[HSE] In5P3AsSb (Cm), Va_P[0] (site 2 of 3), 30 atoms per supercell, pure elements as reference (remark: doubtful: it includes the strain energy of another functional's geometry): E_form = 2.8 eV
[AM05] RbCa2Cl5 (Immm), Va_Cl[0] (3-fold site), 32 atoms per supercell, pure elements as reference (remark: doubtful: it includes the strain energy of another functional's geometry): E_form = 5.0 eV
[HSE] Y4TeSe2 (R-3m), Va_Y[0] (6-fold site), 28 atoms per supercell, pure elements as reference (remark: doubtful: it includes the strain energy of another functional's geometry): E_form = 0.9 eV
[r2SCAN+D4] Ga2BiSbO8 (Cmmm), Va_Ga[0], 48 atoms per supercell, pure elements as reference: E_form = 11.3 eV